First-principles data

formula & space group & case & functional & remark & smallest-magnitude principal value of the ⁶⁷Zn hyperfine tensor [MHz] & ⁶⁷Zn principal hyperfine coupling constant (intermediate in magnitude) [MHz] & ⁶⁷Zn HFC tensor eigenvalue of greatest magnitude [MHz] \\
\hline
wurtzite ZnO & P63mc & Tc on Zn's site, charge +2, spin 1/2, about Cs symmetry, nucleus: Zn with 4 O at 1.97 to 2.02 Å, 3.42 Å from the atom with the most spin & HSE06 & the ground state is unsure; the isotropic part lacks core polarization & 6.64 & 6.74 & 8.13 \\